## Zr4Ni7Ge6 (Im-3m, cubic), V_Zr×, supercell size: 34 atoms, reference: pure elements
optB86b-vdW results
remark: doubtful: it includes the strain energy of another functional's geometry
formation energy: 2.77 eV

## RbK2Ag3Sb2 (R-3m, rhombohedral), V_K×, supercell size: 32 atoms, reference: pure elements
PET-OMat-S (machine-learned potential) results
formation energy: 1.23 eV

## GaAl3N2As2 (P3m1), neutral N vacancy (next to 4 Al), 32-atom cell, from the pure elements
DFT (PBEsol) results
formation energy: 2.84 eV

## Pd3SbO8 (R-3m), neutral Sb-on-Pd antisite, 24-atom cell, from the pure elements
HSE06 hybrid DFT results
remark: doubtful: it includes the strain energy of another functional's geometry
formation energy: -3.22 eV